Task: estimate the DFT (r2SCAN) result for zinc-blende HgSe (space group F-43m, cubic) (biaxial ε_∥ = -1%, (110) plane).
Answer: lowest ω_opt(Γ) (< 0 if imaginary) 117.0 cm^-1

Task: estimate the BLYP result for BaTa2O6 (space group P-31m).
Answer: lowest ω_opt(Γ) (< 0 if imaginary) -31.48 cm^-1

Task: estimate the PET-OMAD-S (machine-learned potential) result for TaW₂Ti (space group Pm, monoclinic).
Answer: lowest ω_opt(Γ) (< 0 if imaginary) 116.5 cm^-1

Task: estimate the DFT-LDA result for PbCdSSe (space group P63mc) (on the lattice of HgCdSSe).
Answer: lowest ω_opt(Γ) (< 0 if imaginary) -36.72 cm^-1

Q: What does PET-OMat-S (machine-learned potential) give for PtRh5 (space group P-62m)?
A: The lowest ω_opt(Γ) (< 0 if imaginary) is 114.5 cm^-1.

Task: estimate the MACE-MPA-0 (machine-learned potential) result for MnO₂ (space group Pnnm, orthorhombic) (under 4.5 GPa pressure) (remark: doubtful).
Answer: lowest ω_opt(Γ) (< 0 if imaginary) 99.72 cm^-1

Task: estimate the Stillinger-Weber (force field) result for CdHg4Se4Te (space group Imm2).
Answer: lowest ω_opt(Γ) (< 0 if imaginary) 35.09 cm^-1

Q: What does DFT (PBEsol) give for ZnLaPt (space group P4/nmm, tetragonal)?
A: The lowest ω_opt(Γ) (< 0 if imaginary) is 64.10 cm^-1, the phonon-limited in-plane resistivity ρ_ab at 300 K is 22.09 μΩ-cm, the phonon resistivity ρ_ph parallel to c at T = 300 K is 74.93 μΩ-cm, the total EPC strength λ is 0.510 and the mean free path of electrons at 300 K is 5.105 nm.

Q: What does DFT (r2SCAN) give for HfZr2PbO8 (space group I-42m)?
A: The lowest ω_opt(Γ) (< 0 if imaginary) is 41.18 cm^-1, the mean electronic dielectric constant ε_∞ is 5.407, the direction-averaged n(0) is 2.325 and the birefringence Δn (n_e − n_o) is -0.153.

Q: What does r²SCAN+D3(BJ)-ATM give for CsScS2 (space group P63/mmc) (at 1.5 GPa)?
A: The lowest ω_opt(Γ) (< 0 if imaginary) is 52.79 cm^-1, the mean electronic dielectric constant ε_∞ is 5.446, the direction-averaged n(0) is 2.334 and the birefringence Δn (n_e − n_o) is -0.188.

Q: What does DFT (r2SCAN) give for ordered MgSe₀.₂₅Te₀.₇₅ (space group R3m, rhombohedral) (biaxial ε_∥ = -2.4%, (0001) plane)?
A: The lowest ω_opt(Γ) (< 0 if imaginary) is 30.38 cm^-1, the mean electronic dielectric constant ε_∞ is 4.859, the direction-averaged n(0) is 2.204 and the birefringence Δn (n_e − n_o) is 0.008.

Q: What does PET-OMat-S (machine-learned potential) give for ordered GaP₀.₆Sb₀.₄ (space group R3m, rhombohedral) (biaxial ε_∥ = +3%, (11-20) plane)?
A: The lowest ω_opt(Γ) (< 0 if imaginary) is 36.13 cm^-1.

Q: What does PET-OMAD-S (machine-learned potential) give for ordered Sn₀.₅Si₀.₅P (space group I-42d, tetragonal)?
A: The lowest ω_opt(Γ) (< 0 if imaginary) is 55.43 cm^-1.

Q: What does HSEsol give for Ti₃Zn₂In (space group P4/mmm, tetragonal)?
A: The lowest ω_opt(Γ) (< 0 if imaginary) is 87.66 cm^-1.

Task: estimate the PET-OMat-S (machine-learned potential) result for half-Heusler TiPtGe (space group F-43m, cubic) (+2% uniaxial deformation along [001], cell otherwise fixed).
Answer: lowest ω_opt(Γ) (< 0 if imaginary) 179.2 cm^-1

Q: What does MEAM (force field) give for Si5C (space group P3m1) (at 6 GPa)?
A: The lowest ω_opt(Γ) (< 0 if imaginary) is 146.4 cm^-1.